DFT results

tetragonal MgPbBi2 [P4/mmm] was studied in DFT (PBEsol), where its ΔHf equals -0.05 eV/atom.
tetragonal Ni2AgCu3 [P4/mmm] was studied in EAM (force field) (remark: doubtful: it relaxed to a cell whose proportions differ from the given one's by over 8%), where its softest optical mode frequency at q = 0 (negative if unstable) equals 65.19 cm-1.